DFT results

Formula  Symmetry  System  measured  Functional  Calculated band gap [eV]
t-hafnium oxide  -  (110) biaxial strain, ε = +3%  unstrained HfO2 (phase not stated): band gap = 5.68 eV (approximate value)  GW (G0W0@LDA)  6.40
In3ScO6  R3  on the lattice of In3GaO6  -  r2SCAN  3.04